Calculated properties

orthorhombic Al2In2N2PAs in Pmm2, (100) in-plane biaxial strain of +2%
functional: r2SCAN
lowest ω_opt(Γ) (< 0 if imaginary): 84.86 1/cm

monoclinic Sr-Cu-Sn compound Sr2CuSn3 in Cm
functional: HSE06
DOS near EF (about ±0.2 eV): 0.390 states/eV per atom
Hill-averaged shear modulus GH: 14.90 GPa
Hill Young's modulus EH: 39.78 GPa
νH: 0.335
longitudinal sound speed in the polycrystalline material: 3.187 km s⁻¹
transverse elastic wave velocity in the polycrystal: 1.587 km s⁻¹

CsK3H4 in I4/mmm, +2.4% biaxial strain in the (001) plane
functional: HSE06
calculated direct band gap: 3.620 eV

monoclinic LuSbBr6 in C2
functional: PBEsol+D3+SOC
electron effective mass: 2.25 m₀

hexagonal Sr-Ir-Ga compound SrIr3Ga2 in P6/mmm
functional: HSE06
lowest ω_opt(Γ) (< 0 if imaginary): -95.17 1/cm

tetragonal LiY2AuO2Te2 in P-4m2
functional: r2SCAN
atomic volume: 19.8 Å³ per atom

triclinic Mg2SnGeAs3P in P1
functional: r2SCAN
calculated band gap Eg: 1.31 eV

orthorhombic Mg-Cu-Al compound MgCuAl in Cmcm
functional: GAM
remark: doubtful: it relaxed to a cell whose proportions differ from the given one's by over 8%; without LO-TO splitting
highest phonon wavenumber at q = 0 (without LO–TO splitting): 447 1/cm